Simulation summary

r²SCAN run on Cu3 Pd1 Zr4 in No. 8 finished: resistivity times mean free path along worst axis = 34.0 ×10⁻¹⁶ Ω m²